First-principles data

| Formula | Space group | Functional | Remark | Highest zone-center phonon frequency [cm-1] |
|---|---|---|---|---|
| HfTiC | R3m | PET-OMAD-S (machine-learned potential) | without LO-TO splitting | 616 |
| CuRu₃Al₂ | No. 164 | PBEsol | without LO-TO splitting | 352 |
| half-Heusler yttrium palladium bismuthide | - | PET-OMAD-S (machine-learned potential) | without LO-TO splitting | 162 |
| TiAgIrAl | No. 216 | LDA | without LO-TO splitting | 282 |